1. YSc₂Al (#99): HSEsol computed band gap 0.0 eV
2. Fe₁₀Si (100) surface (#12), 14.9 Å film: DFT-HSE06 computed band gap 0.0 eV
3. Ba₂MgAs₂ (100) surface (#36), 4.5 Å film: HSE12s computed band gap 1.4 eV
4. HfCrAl₄ (001) surface (#51), 19.7 Å film: DFT-HSE06 computed band gap 0.0 eV
5. In₃Al₂PAs₄ (100) surface (#44), 4.1 Å film: DFT (LDA) computed band gap 1.7 eV
6. Ti₂NiAu (110) surface (#99), 4.5 Å film: DFT-HSE06 computed band gap 0.0 eV
7. RuAl3 (P42/mnm), (100) surface, 9.7 Å film: HSEsol computed band gap 0.0 eV
8. Zr₂Ni₂Ag (#127): HSE03 computed band gap 0.0 eV
9. ordered Cd₀.₆Zn₀.₄S (#5): DFT (LDA) computed band gap 1.3 eV
10. Nb₄W₅ (100) surface (#139), 4.8 Å film: HISS computed band gap 0.0 eV
11. NbCoP (100) surface (#62), 6.1 Å film: HSEsol computed band gap 0.0 eV
12. Heusler HoCu₂In: OFR2 computed band gap 0.0 eV